Computed values

orthorhombic In$_2$NaBr$_3$ (space group Immm) by DFT-PBEsol -> direction-averaged hole mass m$_h$ (harmonic mean) 0.513 m0
CsLaIn<sub>2</sub>I<sub>6</sub> (space group R3, no. 146) by DFT-PBEsol -> direction-averaged hole mass m$_h$ (harmonic mean) 0.604 m0, Voigt–Reuss–Hill shear modulus 1.73 GPa, Young's modulus E in the Hill approximation 4.92 GPa, C$_{11}$ 13.35 GPa, C$_{12}$ 11.71 GPa
cubic B$_4$AsP$_3$ (space group P$\bar{4}$3m) by DFT-PBEsol -> direction-averaged hole mass m$_h$ (harmonic mean) 0.277 m0, Voigt–Reuss–Hill shear modulus 152.8 GPa, Young's modulus E in the Hill approximation 348.8 GPa, largest normal-mode wavenumber at the simulation cell's Brillouin-zone center 783.4 cm⁻¹, alloy formation enthalpy from the F$\bar{4}$3m parent compounds BP and BAs 12.14 meV per atom, Poisson's ratio (Voigt–Reuss–Hill average) 0.141
Rb<sub>2</sub>KIrBr<sub>6</sub> (space group Fm-3m, no. 225) by DFT-PBEsol -> direction-averaged hole mass m$_h$ (harmonic mean) 2.201 m0, C$_{11}$ 44.50 GPa, C$_{12}$ 5.10 GPa, C$_{44}$ -0.14 GPa, largest normal-mode wavenumber at the simulation cell's Brillouin-zone center 233.8 cm⁻¹
orthorhombic Ga$_2$PbTe$_4$ (space group Cccm) by DFT-r2SCAN -> direction-averaged hole mass m$_h$ (harmonic mean) 0.455 m0
orthorhombic K$_3$RbBr$_4$F$_4$ (space group Amm2) by DFT-HSE06 -> direction-averaged hole mass m$_h$ (harmonic mean) 1.871 m0, Voigt–Reuss–Hill shear modulus 6.24 GPa, Young's modulus E in the Hill approximation 16.96 GPa, largest normal-mode wavenumber at the simulation cell's Brillouin-zone center 300.7 cm⁻¹, alloy formation enthalpy from the I4/mmm parent compounds KBrF and RbBrF 3.356 meV per atom, Poisson's ratio (Voigt–Reuss–Hill average) 0.359
orthorhombic TaLuN$_2$O (space group Fmm2) by DFT-PBEsol (remark: doubtful) -> direction-averaged hole mass m$_h$ (harmonic mean) 0.496 m0
CuAgN2C2O2 (space group C2/m) by rVV10 -> direction-averaged hole mass m$_h$ (harmonic mean) 0.997 m0, Voigt–Reuss–Hill shear modulus 8.25 GPa, Young's modulus E in the Hill approximation 22.23 GPa, largest normal-mode wavenumber at the simulation cell's Brillouin-zone center 2101 cm⁻¹, Poisson's ratio (Voigt–Reuss–Hill average) 0.347
MgIn2ZrN4 (space group I-42m) by DFT-r2SCAN -> direction-averaged hole mass m$_h$ (harmonic mean) 1.962 m0
PGaO2S (space group P4mm) by r²SCAN+rVV10 -> direction-averaged hole mass m$_h$ (harmonic mean) 0.533 m0
monoclinic Pt$_2$K$_4$Se$_3$S (space group C2) by r²SCAN+SOC (remark: doubtful) -> direction-averaged hole mass m$_h$ (harmonic mean) 1.718 m0
ZnAlBiTe (space group R3m) by DFT-r2SCAN -> direction-averaged hole mass m$_h$ (harmonic mean) 0.104 m0
Li4BaSb2 (space group R-3m) by DFT-r2SCAN -> direction-averaged hole mass m$_h$ (harmonic mean) 0.356 m0
monoclinic TiSiO$_4$ (space group P2/c) by BEEF-vdW -> direction-averaged hole mass m$_h$ (harmonic mean) 1.695 m0
Zn6TiO8 (space group Fm-3m) by PBEsol+U -> direction-averaged hole mass m$_h$ (harmonic mean) 0.847 m0
cubic NbAlO$_4$ (space group F$\bar{4}$3m) by OFR2 (remark: doubtful) -> direction-averaged hole mass m$_h$ (harmonic mean) 2.340 m0
tetragonal AlGa$_2$ScN$_4$ (space group I$\bar{4}$) by DFT-PBEsol -> direction-averaged hole mass m$_h$ (harmonic mean) 2.631 m0, Voigt–Reuss–Hill shear modulus 73.86 GPa, Young's modulus E in the Hill approximation 194.7 GPa, C$_{11}$ 235.9 GPa, C$_{12}$ 146.2 GPa
tetragonal AlGa$_2$InSb$_4$ (space group I$\bar{4}$) by mTASK -> direction-averaged hole mass m$_h$ (harmonic mean) 0.119 m0
Mg2CdSn2Te5 (space group R3m) by DFT-r2SCAN -> direction-averaged hole mass m$_h$ (harmonic mean) 0.913 m0
rhombohedral Al$_3$Ga$_5$P$_8$ (space group R3m) by HLE16 -> direction-averaged hole mass m$_h$ (harmonic mean) 0.373 m0
tetragonal Al$_2$CaS$_4$ (space group P$\bar{4}$2m) by DFT-HSE06 (remark: doubtful) -> direction-averaged hole mass m$_h$ (harmonic mean) 1.113 m0
Be2SeTe (space group I-42d) by DFT-PBEsol -> direction-averaged hole mass m$_h$ (harmonic mean) 0.392 m0, Voigt–Reuss–Hill shear modulus 46.47 GPa, Young's modulus E in the Hill approximation 113.8 GPa, C$_{11}$ 113.7 GPa, C$_{12}$ 46.06 GPa
rhombohedral PbAg$_2$Se$_2$O$_8$ (space group R$\bar{3}$m) by DFT-r2SCAN (remark: doubtful) -> direction-averaged hole mass m$_h$ (harmonic mean) 3.757 m0
monoclinic Pb$_3$SrO$_4$ (space group Pm) by DFT-r2SCAN -> direction-averaged hole mass m$_h$ (harmonic mean) 0.974 m0